isolated Kr⁰–Tl⁰ atom pair, spin-polarized (unrestricted), lowest state found by scalar-relativistic r2SCAN -> N<sub>α</sub> − N<sub>β</sub> at R = 0.35 Å 3, N<sub>α</sub> − N<sub>β</sub> at R = 0.4 Å 5, N<sub>α</sub> − N<sub>β</sub> at R = 0.45 Å 3, N<sub>α</sub> − N<sub>β</sub> at R = 0.5 Å 3, N<sub>α</sub> − N<sub>β</sub> at R = 0.6 Å 3, N<sub>α</sub> − N<sub>β</sub> at R = 0.7 Å 3
+2 charged peroxide defect (self-trapped holes) in amorphous indium gallium zinc oxide (In:Ga:Zn = 3:1:1), Fermi level at the conduction band minimum, against the perfect film by DFT (r2SCAN) (remark: a learned potential made the glass; not checked against measurements, and a related check on crystals missed) -> standard deviation over sites at the top of the valence band of the formation energy (charge +2) 0.31 eV
clean CoSi<sub>2</sub>(111) with the surface stacking sequence Si/Co/Si, surface Co atom (bonded to 7 Si, and to Sn of the adsorbate; 0.3 Å below the adsorbate-free surface's top heavy atom) beside intact adsorbed Sn(NMe2)4, adsorbate coverage of 0.91 per nm² by PBEsol ΔSCF on r2SCAN+rVV10 geometries (remark: its lab check passed, but had no case like this; partly dissociated, with a bond stretched by over 18%; at best metastable, as a reacted form is lower) -> Co 2p3/2 relative binding energy (substrate line set to zero) -0.08 eV
bare Ru(0001), reaction RuO4 → RuO3* + O* at a full inhibitor layer of aniline (bound by aniline → C6H6N* + ½ H2; 1.9 per nm²), 1.57 nm² cell, gas at 10 Pa by transition-state theory on optB88-vdW//r2SCAN+rVV10 (remark: not checked against measurements; an upper limit; with estimated vibrations) -> log10 of the reaction probability per impingement at T = 250 °C 0.0
lithium-intercalated graphite (C<sub>6</sub>Li), cell and coordinates from the r²SCAN meta-GGA by r2SCAN + Boltzmann transport with a constant mean free path (remark: not checked against measurements) -> orbital MR (B ⊥ I, Bλ = 100 T nm, three-axis average) 0.52 %, orbital MR (B ⊥ I, Bλ = 1000 T nm, three-axis average) 16 %, orbital Δρ/ρ (B ∥ I, three-axis average, Bℓ = 100 T nm) 0.12 %, orbital Δρ/ρ (B ∥ I, three-axis average, Bℓ = 1000 T nm) 4.9 %
amorphous InGaZnO4 of low density (4.75 g/cm³), O atom (neighbours Ga at 1.89 Å (which has 4 O), In at 2.10 Å (5 O), In at 2.11 Å (4 O); 3.02 Å from the defect) at an O vacancy (charge +1; the missing O was bonded to 1 In and 2 Ga; nearest metals In at 1.8 Å, Ga at 1.8 Å, Ga at 2.8 Å, Ga at 3.2 Å and Zn at 3.6 Å) by HSE06 on r2SCAN geometries (remark: a learned potential made the glass; this form is never the stable one in HSE06) -> s-orbital spin population in the atom's PAW sphere 0.010 electrons, spin-up minus spin-down p occupancy of the atom's PAW sphere 0.053 electrons
Al(N(CH<sub>3</sub>)<sub>2</sub>)2F* → Al(N(CH<sub>3</sub>)<sub>2</sub>)2* + F* on the Al-terminated Al<sub>3</sub>Ti(110) surface by rev-vdW-DF2 (remark: this method missed its lab check) -> activation energy (E<sub>a</sub>) relative to the adsorbed reactant state 0.60 eV, E<sub>a</sub>,app (from the gas-phase reactant) -2.24 eV
monoclinic HfO2 in P21/c, interstitial Au, net spin 1 μB at charge +2 and 0 μB at charge +1 by HISS (remark: one charge is never the lowest (negative U); this method missed its lab check) -> ε(+1/+2) − E<sub>v</sub> 2.74 eV, E<sub>c</sub> − ε(+1/+2) 3.83 eV